First-principles data

formula  case  functional  remark  thermodynamically stable charge state for all Fermi levels in the Si0.5Ge0.5 gap [e]
a Ge dangling bond (backed by two Si and one Ge) with added H near the interface of SiO2 on relaxed Si0.5Ge0.5(001)  0.9 Å into the Si0.5Ge0.5 from interface 1  HSE06  one site in one model; shallow levels aren't counted; a lower structure may be missing  0.00
O vacancy near the HfO2/SiO2/Si0.5Ge0.5(001) interface (Si0.5Ge0.5 strained to Si)  2.2 Å into the amorphous SiO2 from interface 1, the upper (001) face of Si0.5Ge0.5 against SiO2, at a site bonded to 2 Si  r²SCAN  one site in one model; shallow levels aren't counted  0.00